{"compound": "YRh3P", "space_group": "I4mm", "method": "DFT-PBEsol", "density of states within about 0.2 eV of the Fermi level [states/eV per atom]": 0.546, "shear modulus (Hill average) [GPa]": 59.37, "Young's modulus (Hill average) [GPa]": 161.1, "elastic constant C11 [GPa]": 241.2, "elastic constant C12 [GPa]": 144.6, "elastic constant C13 [GPa]": 163.7}
{"compound": "tetragonal TiVGe", "space_group": "#129", "system": "under +3.6% shear between [001] and [110]", "method": "r2SCAN+SOC", "density of states within about 0.2 eV of the Fermi level [states/eV per atom]": 0.533, "energy relative to the unstrained cell [meV/atom]": 5.651, "shear stress [GPa]": 3.362}
{"compound": "MoGeO2", "space_group": "R-3m", "system": "-1% uniaxial strain along [11-20]", "method": "HSE12s", "remark": "doubtful", "density of states within about 0.2 eV of the Fermi level [states/eV per atom]": 0.268}
{"compound": "cubic Pt2CuIn", "space_group": "#225", "method": "BEEF-vdW", "density of states within about 0.2 eV of the Fermi level [states/eV per atom]": 0.459, "mean Fermi velocity [10⁵ m/s]": 7.351}
{"compound": "tetragonal Ti5CuAl4", "space_group": "#123", "method": "N12", "density of states within about 0.2 eV of the Fermi level [states/eV per atom]": 0.865}
{"compound": "monoclinic TaW", "space_group": "#11", "method": "DFT-PBEsol", "density of states within about 0.2 eV of the Fermi level [states/eV per atom]": 0.754, "mean Fermi velocity [10⁵ m/s]": 5.547, "Drude plasma energy (mean over directions) [eV]": 7.580, "resistivity times mean free path, ρλ (mean over directions) [10⁻¹⁶ Ω m²]": 6.658}
{"compound": "cubic NiAgAl2", "space_group": "#225", "method": "DFT-r2SCAN", "density of states within about 0.2 eV of the Fermi level [states/eV per atom]": 0.226, "mean Fermi velocity [10⁵ m/s]": 10.93, "Drude plasma energy (mean over directions) [eV]": 7.194, "resistivity times mean free path, ρλ (mean over directions) [10⁻¹⁶ Ω m²]": 10.41}
{"compound": "tetragonal Ta2NbIr", "space_group": "#131", "method": "r2SCAN+SOC", "density of states within about 0.2 eV of the Fermi level [states/eV per atom]": 0.429}
{"compound": "cubic PtPdAl2", "space_group": "#225", "method": "DFT-r2SCAN", "density of states within about 0.2 eV of the Fermi level [states/eV per atom]": 0.304, "mean Fermi velocity [10⁵ m/s]": 10.48, "Drude plasma energy (mean over directions) [eV]": 8.085, "resistivity times mean free path, ρλ (mean over directions) [10⁻¹⁶ Ω m²]": 8.325}
{"compound": "Ru5Pt3", "space_group": "Amm2", "method": "DFT (LDA)", "density of states within about 0.2 eV of the Fermi level [states/eV per atom]": 1.304}
{"compound": "MgYAu2Hg2", "space_group": "P-3m1", "system": "on the lattice of MgYAu2Zn2", "method": "DFT-PBEsol", "density of states within about 0.2 eV of the Fermi level [states/eV per atom]": 0.423}
{"compound": "tetragonal SrMgAl3", "space_group": "#119", "method": "DFT-r2SCAN", "density of states within about 0.2 eV of the Fermi level [states/eV per atom]": 0.254}
{"compound": "orthorhombic Ti2GaGe3", "space_group": "#38", "system": "+1.6% equibiaxial strain in (001)", "method": "r2SCAN+SOC", "density of states within about 0.2 eV of the Fermi level [states/eV per atom]": 0.321, "energy relative to the unstrained cell [meV/atom]": 7.306, "mean in-plane stress, positive in tension [GPa]": 4.433}
{"compound": "TiMoS2Se2", "space_group": "P-6m2", "method": "GFN1-xTB (tight binding)", "remark": "doubtful: it relaxed to a cell whose proportions differ from the given one's by over 8%", "density of states within about 0.2 eV of the Fermi level [states/eV per atom]": 0.721}
{"compound": "Heusler Co2MnGa", "system": "uniaxially strained by +0.8% along [110]", "experiment": "unstrained Co2MnGa (L21, Fm-3m): ordered moment 3 μB (for Mn)", "method": "DFT-PBEsol", "density of states within about 0.2 eV of the Fermi level [states/eV per atom]": 0.563, "mean Fermi velocity [10⁵ m/s]": 1.891, "spin polarisation near the Fermi level [%]": 74.72, "largest spin moment on one atom [μB]": 2.646, "energy relative to the unstrained cell [meV/atom]": 0.531, "uniaxial stress, positive in tension [GPa]": 1.956}
{"compound": "orthorhombic MnIrRhSn", "space_group": "#47", "method": "WC", "remark": "not the ground state", "density of states within about 0.2 eV of the Fermi level [states/eV per atom]": 0.652, "mean Fermi velocity [10⁵ m/s]": 3.131, "spin polarisation near the Fermi level [%]": 31.20, "largest spin moment on one atom [μB]": 3.620}
{"compound": "orthorhombic SnTe2", "space_group": "#58", "method": "optPBE-vdW", "density of states within about 0.2 eV of the Fermi level [states/eV per atom]": 0.270}
{"compound": "orthorhombic MoNi", "space_group": "#51", "system": "lattice parameters set to MoIr values", "method": "DFT-PBEsol", "density of states within about 0.2 eV of the Fermi level [states/eV per atom]": 1.064, "mean Fermi velocity [10⁵ m/s]": 2.766}
{"compound": "trigonal TaSi2C3", "space_group": "#156", "system": "uniaxially strained by +2% along [0001]", "method": "SCAN", "density of states within about 0.2 eV of the Fermi level [states/eV per atom]": 0.372}
{"compound": "orthorhombic MgScTiCSn", "space_group": "#47", "system": "uniaxial strain ∥ [010]: +2.25%, transverse dimensions constant", "method": "r2SCAN+rVV10", "density of states within about 0.2 eV of the Fermi level [states/eV per atom]": 0.559, "energy relative to the unstrained cell [meV/atom]": 5.129, "uniaxial stress, positive in tension [GPa]": 4.152}
{"compound": "cubic Mn2FeGa", "space_group": "#216", "system": "-1% equibiaxial strain in (001)", "method": "DFT-PBEsol", "remark": "doubtful", "density of states within about 0.2 eV of the Fermi level [states/eV per atom]": 0.969, "mean Fermi velocity [10⁵ m/s]": 1.331, "spin polarisation near the Fermi level [%]": 88.22, "largest spin moment on one atom [μB]": 2.511, "energy relative to the unstrained cell [meV/atom]": 0.971, "mean in-plane stress, positive in tension [GPa]": -1.476}
{"compound": "tetragonal PdNiGe", "space_group": "#129", "system": "+1.5% equibiaxial strain in (110)", "method": "DFT-r2SCAN", "density of states within about 0.2 eV of the Fermi level [states/eV per atom]": 0.176, "energy relative to the unstrained cell [meV/atom]": 5.783, "mean in-plane stress, positive in tension [GPa]": 4.434}
{"compound": "monoclinic CdSn2ZnTe4", "space_group": "#12", "method": "DFT-HSE06", "density of states within about 0.2 eV of the Fermi level [states/eV per atom]": 0.155}
{"compound": "Pd3TeS3Se2", "space_group": "Cm", "method": "vdW-DF-cx", "remark": "doubtful: the average over energy may be far from the value at the Fermi level itself, and can even change the other way", "density of states within about 0.2 eV of the Fermi level [states/eV per atom]": 0.410}
{"compound": "tetragonal Mg3Ti2Ru", "space_group": "#123", "system": "lattice parameters set to Mg3Sc2Ru values", "method": "DFT-PBEsol", "density of states within about 0.2 eV of the Fermi level [states/eV per atom]": 1.092, "Drude plasma energy (mean over directions) [eV]": 3.092, "Drude plasma energy (in the basal plane) [eV]": 3.320, "Drude plasma energy (along c) [eV]": 2.578, "resistivity times mean free path, ρλ (mean over directions) [10⁻¹⁶ Ω m²]": 15.60, "resistivity times mean free path, ρλ (in the basal plane) [10⁻¹⁶ Ω m²]": 13.93}
{"compound": "ZrPdGeSi", "space_group": "Pmn21", "method": "AM05", "density of states within about 0.2 eV of the Fermi level [states/eV per atom]": 0.261}
{"compound": "hexagonal W2AlC", "space_group": "#194", "system": "biaxially strained by -2.25% in the (10-10) plane, cell otherwise fixed", "method": "optB88-vdW", "density of states within about 0.2 eV of the Fermi level [states/eV per atom]": 0.603, "energy relative to the unstrained cell [meV/atom]": 22.76, "mean in-plane stress, positive in tension [GPa]": -12.98}
{"compound": "alpha-TiCr2", "system": "biaxially strained by +3% in the (001) plane, cell otherwise fixed", "method": "DFT-PBEsol", "density of states within about 0.2 eV of the Fermi level [states/eV per atom]": 0.566, "energy relative to the unstrained cell [meV/atom]": 32.39, "mean in-plane stress, positive in tension [GPa]": 12.46}
{"compound": "monoclinic ordered Sn0.375Ge0.625", "space_group": "#8", "method": "optB88-vdW", "density of states within about 0.2 eV of the Fermi level [states/eV per atom]": 0.081}
{"compound": "orthorhombic TaNiAl", "space_group": "#74", "method": "r2SCAN+rVV10", "density of states within about 0.2 eV of the Fermi level [states/eV per atom]": 0.782}
{"compound": "tetragonal Y3Ni2Au", "space_group": "#123", "system": "lattice parameters set to Y3Ni2Cu values", "method": "DFT-HSE06", "density of states within about 0.2 eV of the Fermi level [states/eV per atom]": 0.523}
{"compound": "tetragonal Rh3Al5", "space_group": "#99", "method": "DFT-HSE06", "density of states within about 0.2 eV of the Fermi level [states/eV per atom]": 0.350}